First-principles data

With r2SCAN, we obtain for SrCaMnS3 in Pnma a T_MFA of 288 K, an asymptotic Curie temperature of -340 K and a magnon bandwidth of 33 meV.

Calculations on Al₂BaPd in Cmcm with r2SCAN yield a spectral extent of optical hyperbolicity of 0.00 eV and an average interband dielectric loss factor ε″ over the 800–2500 nm band of 30.

With r2SCAN, we obtain for Mg₄O₉Sb₂ in P-3c1 a bulk-to-shear modulus ratio of 1.71, a longitudinal sound velocity vL of 7.47 km/s, a shear sound velocity of 4.28 km/s, a mean acoustic wave velocity of 4.76 km/s, a Debye temperature of 642 K and an amorphous limit of the lattice thermal conductivity of 1.8 W m⁻¹ K⁻¹.

With r2SCAN, we obtain for Al₃Ti₂V₄ in C2/m an average Ti Bader charge of 0.82 e, an average V Bader charge of 0.01 e and an average Al Bader charge of -0.55 e.

Calculations on C₂N₂NiS₂ in C2/m with r2SCAN+rVV10 yield an average Bader volume of Ni of 9.9 Å^3, an average Bader volume of C of 9.5 Å^3, an average Bader volume of N of 17.0 Å^3 and an average Bader volume of S of 23.3 Å^3.

With HSE06, we obtain for O₁₂Pb₄Ti₃Zr in I4mm a computed VBM–CBM gap of 3.33 eV.

With r2SCAN+rVV10, we obtain for La8As3TeSe4 in R-3m a perceptual lightness L* of 53, a CIELAB a* of -11, a yellowness (b*) of -8 and a C*ab of 13.

With HSE06, we obtain for TlAgCeBr6 in P-31c a computed smallest direct gap of 1.46 eV, a computed energy gap including spin-orbit interaction of 1.28 eV and a computed lowest direct bandgap including spin-orbit interaction of 1.28 eV.